Simulation summary

the VHf<sub>3</sub>NbC<sub>5</sub> (0 1 0) surface [Imm2] (9.0 Å slab) was studied in HSE06 hybrid DFT, where its electronic density of states near the Fermi level (within about 0.2 eV) equals 0.141 states/eV per atom. Within HSE06 hybrid DFT, MgCoGe [P4/nmm] is found to have an electronic density of states near the Fermi level (within about 0.2 eV) of 0.299 states/eV per atom. the Ni<sub>2</sub>AgIn (10-10) surface [P-3m1] (14.6 Å slab) was studied in SG4, where its electronic density of states near the Fermi level (within about 0.2 eV) equals 0.722 states/eV per atom. Within DFT (PBEsol), Ti2NbC [C2/m] is found to have an electronic density of states near the Fermi level (within about 0.2 eV) of 0.832 states/eV per atom, an avg. Fermi velocity v<sub>F</sub> of 3.147 10⁵ m/s, a polycrystalline shear modulus in the Voigt-Reuss-Hill approximation of 63.93 GPa, an E<sub>VRH</sub> of 169.2 GPa, a Poisson's ratio from the Hill-averaged bulk and shear moduli of 0.324 and a polycrystalline P-wave velocity of 6.391 km/s. ordered ZrIn<sub>0.5</sub>Al<sub>0.5</sub> [Pmmm] was studied in r2SCAN meta-GGA, where its electronic density of states near the Fermi level (within about 0.2 eV) equals 0.658 states/eV per atom and its avg. Fermi velocity v<sub>F</sub> equals 4.387 10⁵ m/s. the SrLa<sub>4</sub>Se<sub>5</sub> (1 1 0) surface [I4/mmm] (6.0 Å slab) was studied in HSE06 hybrid DFT, where its electronic density of states near the Fermi level (within about 0.2 eV) equals 0.370 states/eV per atom. Within DFT (PBEsol), the (100) surface of Mg5Au3 [I4/mcm] (10.6 Å film) is found to have an electronic density of states near the Fermi level (within about 0.2 eV) of 0.378 states/eV per atom. the Ta<sub>5</sub>Mo (10-10) surface [P-3m1] (12.0 Å slab) was studied in DFT-LDA, where its electronic density of states near the Fermi level (within about 0.2 eV) equals 1.245 states/eV per atom. Within DFT (PBEsol), the In<sub>2</sub>Se (11-20) surface [P-3m1] (8.1 Å slab) is found to have an electronic density of states near the Fermi level (within about 0.2 eV) of 0.072 states/eV per atom. Within DFT (PBEsol), the Ti<sub>4</sub>AuC<sub>2</sub>Sb (11-20) surface [P-6m2] (7.8 Å slab) is found to have an electronic density of states near the Fermi level (within about 0.2 eV) of 0.628 states/eV per atom. Within r²SCAN-L, a two-dimensional structure of Sc<sub>2</sub>PTe<sub>2</sub> [R-3m] (number of layers: 2) is found to have an electronic density of states near the Fermi level (within about 0.2 eV) of 0.501 states/eV per atom. Within r²SCAN+D3(BJ)-ATM, SrCa3Zn2 [P4/mmm] is found to have an electronic density of states near the Fermi level (within about 0.2 eV) of 0.786 states/eV per atom. Ni<sub>2</sub>AuInSb [P3m1] was studied in HSE06 hybrid DFT, where its electronic density of states near the Fermi level (within about 0.2 eV) equals 0.276 states/eV per atom. the Zr<sub>4</sub>AuGa (1 0 1) surface [P4/mcc] (6.3 Å slab) was studied in r2SCAN meta-GGA, where its electronic density of states near the Fermi level (within about 0.2 eV) equals 1.189 states/eV per atom. Within r²SCAN+SOC, ordered Ta<sub>0.5</sub>Nb<sub>0.5</sub>W<sub>2</sub> [P-3m1] is found to have an electronic density of states near the Fermi level (within about 0.2 eV) of 0.418 states/eV per atom. Within r²SCAN+SOC, the Nb<sub>4</sub>VRu (1 1 0) surface [P4/mmm] (11.2 Å slab) (remark: doubtful) is found to have an electronic density of states near the Fermi level (within about 0.2 eV) of 0.957 states/eV per atom. PdAuIn<sub>4</sub> [P4/mmm] was studied in r²SCAN+D3(BJ)-ATM, where its electronic density of states near the Fermi level (within about 0.2 eV) equals 0.324 states/eV per atom. Within DFT (PBEsol), the (110) surface of Sc5IrNi4 [P4/mmm] (8.8 Å film) is found to have an electronic density of states near the Fermi level (within about 0.2 eV) of 0.566 states/eV per atom. the Ca<sub>3</sub>MnGa<sub>3</sub>Ge<sub>2</sub> (10-10) surface [P-62m] (12.0 Å slab) was studied in HISS, where its electronic density of states near the Fermi level (within about 0.2 eV) equals 0.266 states/eV per atom, its spin polarisation near the Fermi level equals -20.50 % and its largest atomic spin magnetic moment equals 4.461 μ_B. Within r²SCAN+D3(BJ), the TiTaCu (1 0 0) surface [P4/nmm] (4.8 Å slab) is found to have an electronic density of states near the Fermi level (within about 0.2 eV) of 0.823 states/eV per atom. A (100)-oriented film of Ti<sub>3</sub>Ru<sub>4</sub>Al (approximately 9 Å thick, {110} in cubic notation, with iridium replacing the outermost aluminum) was studied in DFT-LDA, where its electronic density of states near the Fermi level (within about 0.2 eV) equals 0.904 states/eV per atom. the Zr<sub>3</sub>SiN (1 0 0) surface [Cmcm] (3.4 Å slab) was studied in r²SCAN+SOC, where its electronic density of states near the Fermi level (within about 0.2 eV) equals 0.830 states/eV per atom. Within HSE06 hybrid DFT, the (100) surface of Sc2Si3 [Fdd2] (9.0 Å film) is found to have an electronic density of states near the Fermi level (within about 0.2 eV) of 0.399 states/eV per atom. Within r2SCAN meta-GGA, the Ti<sub>3</sub>MoRh<sub>2</sub> (1 1 0) surface [P4/mmm] (8.8 Å slab) is found to have an electronic density of states near the Fermi level (within about 0.2 eV) of 0.805 states/eV per atom.